Computed values

We ran r2SCAN meta-GGA on the (110) surface of ThMn2B2C in I4/mmm and found that its surface energy σ is 1.74 J m⁻². When the (100) facet of Li3B3Te2O12 in Ia-3d, No. 230 is calculated with r2SCAN meta-GGA, the surface energy σ is 1.12 J m⁻². We ran r2SCAN meta-GGA on the (11-1) facet of Cu3AsSe2S2 in C2, No. 5 and found that its surface energy σ is 0.33 J m⁻². We ran r2SCAN meta-GGA on the (001) facet of Zn2Ga2S5 in P1, No. 1 and found that its surface energy σ is 0.54 J m⁻². We ran r2SCAN+rVV10 on the (100) facet of KNa5(C2O4)3 in P-1, No. 2 and found that its surface energy σ is 0.39 J m⁻². When the (110) facet of Pt2CuB in Cmcm, No. 63 is calculated with r2SCAN meta-GGA, the surface energy σ is 1.49 J m⁻². We ran r2SCAN meta-GGA on the (100) facet of SrCaPrSbO6 in P-1, No. 2 and found that its surface energy σ is 1.19 J m⁻². When the (11-2) facet of SrNdAlGeO6 in P2_1/m, No. 11 is calculated with r2SCAN meta-GGA, the surface energy σ is 1.51 J m⁻².